Computed values

Sr4SbCl5 in Immm / DFT-PBEsol (remark: doubtful) / average electronic part of the relative permittivity: 4.140 / directionally averaged long-wavelength refractive index: 2.035